* MgB2C2 (Pbcn): diffusion Monte Carlo on cohesion (with LDA's fixed nodes, against r2SCAN+rVV10) cohesive energy correction ΔE_coh from diffusion quantum Monte Carlo -0.24 eV per atom